With HSE06-D3(BJ)//r²SCAN+rVV10, we obtain for the etch step (*N)2(*NH)Si(SH) + HF(g) + H2O(g) → (*N)2(*NH)SiF + H2O(g) + H2S(g) (HF replacing SH, with H2O as the proton's relay) on β-phase Si3N4 (0001) surface functionalized with NH2 at 6.0 groups/nm² and NH at 6.0 groups/nm² (computational cell spanning 1.50 nm² in the surface plane) (remark: r2SCAN+rVV10 missed its lab check on barriers; a barrierless path may exist; a higher saddle may lie on the way; a lower adsorbed state, with the proton already passed, may exist) an activation barrier (from the adsorbed state) of 1.83 eV.
With DFT-HSE06, we obtain for Ge_{Nb} in ferroelectric lithium niobate (space group R3c) (remark: the host's gap is unsure; not checked against measurements) a transition level above valence band (+3/-1) of 1.52 eV and a transition level below conduction band (+3/-1) of 3.71 eV.
Calculations on the Ru vacancy on Ru/Si-terminated Pnma Ru2Si(010) (surface reconstruction not considered) with RPBE + transition-state theory with r²SCAN vibrations (remark: the same calculation in r2SCAN missed its lab check on pure metals' adatoms; a lower path may exist; this ideal face wouldn't be stable in equilibrium) yield a log10 of the defect's own diffusion coefficient in cm²/s at 300 °C (along [100]) of -14.1, a log10 of the surface mass-transport diffusivity δD in cm³/s at 100 °C (along [100], stoichiometric crystal) of -38.3, a log10 of the surface mass-transport diffusivity δD in cm³/s at 300 °C (along [100], stoichiometric crystal) of -28.3 and a log10 of the surface mass-transport diffusivity δD in cm³/s at 400 °C (along [100], stoichiometric crystal) of -25.6.
Calculations on an O atom (bonded to 4 Zn; 3.45 Å from the defect) at an O vacancy (charge 0; the missing O was bonded to 4 Zn; nearest metals Zn at 1.5 Å, Zn at 1.9 Å, Zn at 2.2 Å, Zn at 2.3 Å and Zn at 3.3 Å) in non-crystalline In-Zn oxide of metal composition In:Zn = 1:3 with LAK on r²SCAN geometries (remark: such values missed their lab check; a learned potential made the glass; includes a lasting rearrangement of the glass) yield a quadrupole coupling C_Q of ¹⁷O of 1.90 MHz.